DFT results

| crystal | space group | system | theory | remark | result |
|---|---|---|---|---|---|
| Ba4AsI5 | #12 | - | HSE | - | formation energy per atom -1.94 eV atom⁻¹ |
| NbAu | Cmme | - | PET-MAD-S 1.6 (machine-learned potential) | - | isotropic shear modulus μ (Hill approximation) 26.96 GPa; VRH Young's modulus 75.93 GPa; isotropic Poisson ratio (VRH) 0.408; isotropic aggregate VP 3.593 km/s; transverse elastic wave velocity in the polycrystal 1.414 km/s; ΘD (elastic) 182.6 K |
| Ga4PAsSb2 | Pmm2 | -1.5% uniaxial strain along [010] | HSE | - | calculated direct band gap 0.658 eV; energy difference ΔE with respect to the unstrained lattice 1.990 meV/atom; σ (uniaxial, tension positive) -1.704 GPa |
| Nb2Mo2VCr3C4 | #107 | - | SevenNet-0 (machine-learned potential) | - | V/N 11.3 A^3/atom |
| KN3 | R-3m | - | LDA | - | minimum optical phonon frequency ω_min at the Γ point (imaginary modes negative) 154.6 cm⁻¹ |
| Y3PtZn3Si2 | P-62m | - | PET-OMat-S (machine-learned potential) | - | formation energy per atom -0.77 eV atom⁻¹ |
| Cd4HgS4Te | #44 | - | PET-OMat-S (machine-learned potential) | - | formation energy per atom -0.49 eV atom⁻¹ |
| AlPd3 | Pm-3m | - | LDA+SOC | - | calculated band gap Eg 0.00 eV |
| La3P2Te | #71 | - | vdW-DF3-opt2 | - | V/N 29.2 A^3/atom |
| AlInNb2O8 | P2 | - | HISS | - | isotropic aggregate VP 7.609 km/s; transverse elastic wave velocity in the polycrystal 3.838 km/s; ΘD (elastic) 578.7 K |
| HfTiSi | #129 | uniaxially strained by +2.4% along [110] | GGA-PBEsol | - | D(E) averaged from about 0.2 eV below to about 0.2 eV above EF 0.805 states/eV per atom; energy difference ΔE with respect to the unstrained lattice 6.339 meV/atom; σ (uniaxial, tension positive) 5.198 GPa |
| In2GaN3 | #164 | - | r²SCAN | without LO-TO splitting | highest phonon wavenumber at q = 0 (without LO–TO splitting) 585 cm⁻¹ |